a 4-atom Au cluster on monolayer h-BN, lowest form found, unreacted with the surface by DFT (PBEsol) (remark: the same calculation in r2SCAN+rVV10 missed its lab check; a cluster changed between flat and heaped in this method; the flat form may be barely stable, or a saddle) → per-atom dissociation energy of the supported cluster into isolated adatoms 1.66 eV, binding energy of one atom to the rest of the adsorbed cluster, relative to an isolated adatom (positive if bound) 2.61 eV, energy per atom above the bulk-metal reference 1.67 eV, E_b/n relative to isolated gas-phase atoms (positive = bound) 2.07 eV, E_frag (2 + 2 atoms, fragments adsorbed) 1.00 eV
a 6-atom W cluster on hydroxylated α-Al2O3(0001), with 15.3 bridging OH per nm², lowest form found, unreacted with the surface by DFT (PBEsol) (remark: the same calculation in r2SCAN+rVV10 missed its lab check; rests on an intact structure that is metastable against reacting with the surface) → per-atom dissociation energy of the supported cluster into isolated adatoms 4.54 eV, energy per atom above the bulk-metal reference 3.49 eV, E_b/n relative to isolated gas-phase atoms (positive = bound) 5.66 eV, E_frag (4 + 2 atoms, fragments adsorbed) 7.09 eV, E_frag (3 + 3 atoms, fragments adsorbed) 7.33 eV
Rh_5 cluster on the clean W-terminated WC(0001) surface, lowest total energy among the structures sampled, no cluster-surface reaction by r²SCAN+rVV10 (remark: this method missed its lab check; a larger cell may hold a lower, longer shape) → per-atom dissociation energy of the supported cluster into isolated adatoms 0.26 eV, binding energy of one atom to the rest of the adsorbed cluster, relative to an isolated adatom (positive if bound) 0.33 eV, energy per atom above the bulk-metal reference -0.35 eV, E_b/n relative to isolated gas-phase atoms (positive = bound) 6.14 eV, E_frag (3 + 2 atoms, fragments adsorbed) 0.60 eV
Mg_5 cluster on bare TaN(100) with a distorted cubic structure of the substrate, lowest total energy among the structures sampled, no cluster-surface reaction by RPBE (remark: the same calculation in r2SCAN+rVV10 missed its lab check; a larger cell may hold a lower, longer shape; a soft, vacancy-free slab, unlike the real crystal) → per-atom dissociation energy of the supported cluster into isolated adatoms 0.40 eV, binding energy of one atom to the rest of the adsorbed cluster, relative to an isolated adatom (positive if bound) 0.56 eV, energy per atom above the bulk-metal reference 0.25 eV, E_b/n relative to isolated gas-phase atoms (positive = bound) 1.08 eV, E_frag (3 + 2 atoms, fragments adsorbed) 0.38 eV
4-atom aluminum cluster supported on monolayer PtSe2 in the 1T phase, lowest total energy among the structures sampled, no cluster-surface reaction by HSE06+D3(BJ)//r²SCAN+rVV10 (remark: the same calculation in r2SCAN+rVV10 missed its lab check; rests on an intact structure that is metastable against reacting with the surface; the flat form isn't level) → per-atom dissociation energy of the supported cluster into isolated adatoms 0.55 eV, E_b/n relative to isolated gas-phase atoms (positive = bound) 2.49 eV, E_frag (2 + 2 atoms, fragments adsorbed) 1.42 eV
Ta6 cluster on W(110), lowest total energy among the structures sampled, no cluster-surface reaction by RPBE (remark: the same calculation in r2SCAN+rVV10 missed its lab check) → per-atom dissociation energy of the supported cluster into isolated adatoms 0.54 eV, binding energy of one atom to the rest of the adsorbed cluster, relative to an isolated adatom (positive if bound) 0.90 eV, energy per atom above the bulk-metal reference 0.25 eV, E_b/n relative to isolated gas-phase atoms (positive = bound) 7.22 eV, E_frag (4 + 2 atoms, fragments adsorbed) 0.99 eV, E_frag (3 + 3 atoms, fragments adsorbed) 1.07 eV
Rh_5 cluster on the clean α-MoO3(010) surface, lowest total energy among the structures sampled, no cluster-surface reaction by DFT (PBEsol) (remark: the same calculation in r2SCAN+rVV10 missed its lab check; an atom lies within the surface) → per-atom dissociation energy of the supported cluster into isolated adatoms 0.58 eV, binding energy of one atom to the rest of the adsorbed cluster, relative to an isolated adatom (positive if bound) 0.79 eV, energy per atom above the bulk-metal reference 1.87 eV, E_b/n relative to isolated gas-phase atoms (positive = bound) 4.80 eV, E_frag (3 + 2 atoms, fragments adsorbed) 1.01 eV
supported Ag_5 cluster on a single layer of WSe2, lowest total energy among the structures sampled, no cluster-surface reaction by rev-vdW-DF2 (remark: the same calculation in r2SCAN+rVV10 missed its lab check; the flat form isn't level) → per-atom dissociation energy of the supported cluster into isolated adatoms 0.96 eV, binding energy of one atom to the rest of the adsorbed cluster, relative to an isolated adatom (positive if bound) 1.26 eV, energy per atom above the bulk-metal reference 1.22 eV, E_b/n relative to isolated gas-phase atoms (positive = bound) 1.55 eV, E_frag (3 + 2 atoms, fragments adsorbed) 1.42 eV
6-atom aluminum cluster supported on bare β-Si3N4(0001), lowest total energy among the structures sampled, no cluster-surface reaction by r²SCAN+rVV10 (remark: this method missed its lab check; the program warned about an electronic state; the surface is metastable, as it has a lower form; the flat form isn't level) → per-atom dissociation energy of the supported cluster into isolated adatoms -0.66 eV, binding energy of one atom to the rest of the adsorbed cluster, relative to an isolated adatom (positive if bound) -0.58 eV
Mo6 cluster on Ta(110), lowest total energy among the structures sampled, no cluster-surface reaction by r²SCAN+rVV10 (remark: this method missed its lab check) → per-atom dissociation energy of the supported cluster into isolated adatoms 0.56 eV, binding energy of one atom to the rest of the adsorbed cluster, relative to an isolated adatom (positive if bound) 0.84 eV, energy per atom above the bulk-metal reference 0.58 eV, E_b/n relative to isolated gas-phase atoms (positive = bound) 5.40 eV, E_frag (4 + 2 atoms, fragments adsorbed) 0.90 eV, E_frag (3 + 3 atoms, fragments adsorbed) 1.12 eV
silver cluster (n = 2) on a bare GaN(10-10) substrate, lowest total energy among the structures sampled, no cluster-surface reaction by HSE06+D3(BJ)//r²SCAN+rVV10 (remark: the same calculation in r2SCAN+rVV10 missed its lab check) → per-atom dissociation energy of the supported cluster into isolated adatoms 0.53 eV, binding energy of one atom to the rest of the adsorbed cluster, relative to an isolated adatom (positive if bound) 1.06 eV, E_b/n relative to isolated gas-phase atoms (positive = bound) 2.05 eV
Ir_6 adsorbed on pristine rutile TiO2(110), lowest total energy among the structures sampled, no cluster-surface reaction by r²SCAN+rVV10 (remark: this method missed its lab check; depends on the slab's thickness) → per-atom dissociation energy of the supported cluster into isolated adatoms 2.43 eV, binding energy of one atom to the rest of the adsorbed cluster, relative to an isolated adatom (positive if bound) 2.98 eV, energy per atom above the bulk-metal reference 2.48 eV, E_b/n relative to isolated gas-phase atoms (positive = bound) 5.10 eV, E_frag (4 + 2 atoms, fragments adsorbed) 3.28 eV, E_frag (3 + 3 atoms, fragments adsorbed) 3.90 eV
In_4 cluster on Si(111):H with each top-layer Si atom bonded to one H, lowest total energy among the structures sampled, no cluster-surface reaction by r²SCAN+rVV10 (remark: this method missed its lab check; a larger cell may hold a lower, longer shape; rests on an intact structure that is metastable against reacting with the surface) → per-atom dissociation energy of the supported cluster into isolated adatoms 0.74 eV, binding energy of one atom to the rest of the adsorbed cluster, relative to an isolated adatom (positive if bound) 1.51 eV, E_b/n relative to isolated gas-phase atoms (positive = bound) 1.50 eV, E_frag (2 + 2 atoms, fragments adsorbed) 1.85 eV
Ru ad-cluster of 2 atoms on Ru(0001), lowest total energy among the structures sampled, no cluster-surface reaction by RPBE (remark: the same calculation in r2SCAN+rVV10 missed its lab check) → per-atom dissociation energy of the supported cluster into isolated adatoms 0.11 eV, binding energy of one atom to the rest of the adsorbed cluster, relative to an isolated adatom (positive if bound) 0.21 eV, energy per atom above the bulk-metal reference 1.09 eV, E_b/n relative to isolated gas-phase atoms (positive = bound) 4.89 eV
a 3-atom Nb cluster on bare TiN(100), lowest form found, unreacted with the surface by r²SCAN+rVV10 (remark: this method missed its lab check) → per-atom dissociation energy of the supported cluster into isolated adatoms 1.47 eV, binding energy of one atom to the rest of the adsorbed cluster, relative to an isolated adatom (positive if bound) 1.88 eV, energy per atom above the bulk-metal reference 2.05 eV, E_b/n relative to isolated gas-phase atoms (positive = bound) 4.71 eV
a 2-atom Ti cluster on bare TaC(100), lowest form found, unreacted with the surface by RPBE (remark: the same calculation in r2SCAN+rVV10 missed its lab check) → per-atom dissociation energy of the supported cluster into isolated adatoms 0.50 eV, binding energy of one atom to the rest of the adsorbed cluster, relative to an isolated adatom (positive if bound) 1.01 eV, energy per atom above the bulk-metal reference 0.96 eV, E_b/n relative to isolated gas-phase atoms (positive = bound) 3.85 eV
W2 adsorbed on NH2-terminated α-cristobalite SiO2(101) with 4.9 groups per nm², lowest total energy among the structures sampled, no cluster-surface reaction by HSE06+D3(BJ)//r²SCAN+rVV10 (remark: the same calculation in r2SCAN+rVV10 missed its lab check; may include a change of the surface itself; rests on an intact structure that is metastable against reacting with the surface; the surface is metastable, as it has a lower form) → per-atom dissociation energy of the supported cluster into isolated adatoms 1.76 eV, binding energy of one atom to the rest of the adsorbed cluster, relative to an isolated adatom (positive if bound) 3.51 eV
a 4-atom Pd cluster on bare AlN(10-10), lowest form found, unreacted with the surface by DFT (PBEsol) (remark: the same calculation in r2SCAN+rVV10 missed its lab check) → per-atom dissociation energy of the supported cluster into isolated adatoms 0.40 eV, binding energy of one atom to the rest of the adsorbed cluster, relative to an isolated adatom (positive if bound) 0.68 eV, energy per atom above the bulk-metal reference 0.98 eV, E_b/n relative to isolated gas-phase atoms (positive = bound) 3.46 eV, E_frag (2 + 2 atoms, fragments adsorbed) 0.77 eV
tin cluster (n = 3) on a bare MgO(100) substrate, lowest total energy among the structures sampled, no cluster-surface reaction by DFT (PBEsol) (remark: the same calculation in r2SCAN+rVV10 missed its lab check) → per-atom dissociation energy of the supported cluster into isolated adatoms 1.18 eV, binding energy of one atom to the rest of the adsorbed cluster, relative to an isolated adatom (positive if bound) 1.46 eV
W2 cluster on Ti(0001), lowest total energy among the structures sampled, no cluster-surface reaction by DFT (PBEsol) (remark: the same calculation in r2SCAN+rVV10 missed its lab check; includes a change of the slab's own moment; the program warned about an electronic state; the slab's magnetism may be an artefact) → per-atom dissociation energy of the supported cluster into isolated adatoms 0.51 eV, binding energy of one atom to the rest of the adsorbed cluster, relative to an isolated adatom (positive if bound) 1.02 eV, energy per atom above the bulk-metal reference 1.83 eV, E_b/n relative to isolated gas-phase atoms (positive = bound) 7.31 eV
Cu_2 on bare wz-ZnO(10-10), lowest total energy among the structures sampled, no cluster-surface reaction by HSE06+D3(BJ)//r²SCAN+rVV10 (remark: the same calculation in r2SCAN+rVV10 missed its lab check) → per-atom dissociation energy of the supported cluster into isolated adatoms 0.58 eV, binding energy of one atom to the rest of the adsorbed cluster, relative to an isolated adatom (positive if bound) 1.17 eV, E_b/n relative to isolated gas-phase atoms (positive = bound) 2.25 eV
a 5-atom Ni cluster on monolayer MoS2, lowest form found, unreacted with the surface by DFT (PBEsol) (remark: the same calculation in r2SCAN+rVV10 missed its lab check) → per-atom dissociation energy of the supported cluster into isolated adatoms 0.14 eV, binding energy of one atom to the rest of the adsorbed cluster, relative to an isolated adatom (positive if bound) 0.24 eV, energy per atom above the bulk-metal reference 1.28 eV, E_b/n relative to isolated gas-phase atoms (positive = bound) 4.18 eV, E_frag (3 + 2 atoms, fragments adsorbed) 0.31 eV
Al3 cluster on Ag(111), lowest total energy among the structures sampled, no cluster-surface reaction by DFT (PBEsol) (remark: the same calculation in r2SCAN+rVV10 missed its lab check) → per-atom dissociation energy of the supported cluster into isolated adatoms 0.40 eV, binding energy of one atom to the rest of the adsorbed cluster, relative to an isolated adatom (positive if bound) 0.70 eV, energy per atom above the bulk-metal reference 0.51 eV, E_b/n relative to isolated gas-phase atoms (positive = bound) 3.30 eV
a 2-atom Bi cluster on Co(0001), lowest form found, unreacted with the surface by RPBE (remark: the same calculation in r2SCAN+rVV10 missed its lab check) → per-atom dissociation energy of the supported cluster into isolated adatoms 0.11 eV, binding energy of one atom to the rest of the adsorbed cluster, relative to an isolated adatom (positive if bound) 0.21 eV, E_b/n relative to isolated gas-phase atoms (positive = bound) 3.08 eV
a 6-atom Au cluster on graphene, lowest form found, unreacted with the surface by rev-vdW-DF2 (remark: the same calculation in r2SCAN+rVV10 missed its lab check) → per-atom dissociation energy of the supported cluster into isolated adatoms 1.74 eV, energy per atom above the bulk-metal reference 1.25 eV, E_b/n relative to isolated gas-phase atoms (positive = bound) 2.12 eV, E_frag (4 + 2 atoms, fragments adsorbed) 2.14 eV, E_frag (3 + 3 atoms, fragments adsorbed) 3.43 eV
Ir4 cluster on Rh(111), lowest total energy among the structures sampled, no cluster-surface reaction by DFT (PBEsol) (remark: the same calculation in r2SCAN+rVV10 missed its lab check) → per-atom dissociation energy of the supported cluster into isolated adatoms 1.01 eV, binding energy of one atom to the rest of the adsorbed cluster, relative to an isolated adatom (positive if bound) 1.48 eV, energy per atom above the bulk-metal reference 1.51 eV, E_b/n relative to isolated gas-phase atoms (positive = bound) 6.87 eV, E_frag (2 + 2 atoms, fragments adsorbed) 1.87 eV
Co4 cluster on Al(111), lowest total energy among the structures sampled, no cluster-surface reaction by RPBE (remark: the same calculation in r2SCAN+rVV10 missed its lab check; a larger cell may hold a lower, longer shape; rests on an intact structure that is metastable against reacting with the surface) → per-atom dissociation energy of the supported cluster into isolated adatoms 0.44 eV, binding energy of one atom to the rest of the adsorbed cluster, relative to an isolated adatom (positive if bound) 0.46 eV, energy per atom above the bulk-metal reference 0.79 eV, E_b/n relative to isolated gas-phase atoms (positive = bound) 3.56 eV, E_frag (2 + 2 atoms, fragments adsorbed) 0.81 eV
Nb5 cluster on Cu(111), lowest total energy among the structures sampled, no cluster-surface reaction by r²SCAN+rVV10 (remark: this method missed its lab check) → per-atom dissociation energy of the supported cluster into isolated adatoms 1.82 eV, binding energy of one atom to the rest of the adsorbed cluster, relative to an isolated adatom (positive if bound) 2.05 eV, energy per atom above the bulk-metal reference 1.52 eV, E_b/n relative to isolated gas-phase atoms (positive = bound) 5.24 eV, E_frag (3 + 2 atoms, fragments adsorbed) 2.19 eV
Sb_2 cluster on the clean m-HfO2(-111) surface, lowest total energy among the structures sampled, no cluster-surface reaction by rev-vdW-DF2 (remark: the same calculation in r2SCAN+rVV10 missed its lab check) → per-atom dissociation energy of the supported cluster into isolated adatoms 1.00 eV, binding energy of one atom to the rest of the adsorbed cluster, relative to an isolated adatom (positive if bound) 2.01 eV, E_b/n relative to isolated gas-phase atoms (positive = bound) 2.25 eV
cobalt cluster (n = 4) on a bare RuO2(110) substrate, lowest total energy among the structures sampled, no cluster-surface reaction by RPBE (remark: the same calculation in r2SCAN+rVV10 missed its lab check; the slab's magnetism may be an artefact) → per-atom dissociation energy of the supported cluster into isolated adatoms 0.38 eV, energy per atom above the bulk-metal reference 1.01 eV, E_b/n relative to isolated gas-phase atoms (positive = bound) 3.34 eV
2-atom Mo cluster on Mo(110), with half a layer of O in threefold hollows (2×1), best structure found, including reacted configurations by DFT (PBEsol) (remark: the same calculation in r2SCAN+rVV10 missed its lab check; it reacts with the surface, and a lower structure may well be missing) → per-atom dissociation energy of the supported cluster into isolated adatoms 1.01 eV, energy per atom above the bulk-metal reference 1.25 eV, E_b/n relative to isolated gas-phase atoms (positive = bound) 5.87 eV